DFT results

LiCH$_{3}$O$_{3}$ (space group Pna2$_{1}$, no. 33), -1.5% biaxial strain in the (001) plane, other dimensions held | HSE06@PBE | computed smallest direct gap 7.239 eV
Ca$_{2}$AsF (space group R$\bar{3}$m, no. 166), on the lattice of Ca2PF | DFT-PBE | computed smallest direct gap 0.740 eV